Computed values

Ni4Cu2Ag in Amm2; EAM (force field); mean atomic volume 12.3 Å^3/atom
ScIn2AlN4 in I-4; PET-OMat-S (machine-learned potential); mean atomic volume 14.2 Å^3/atom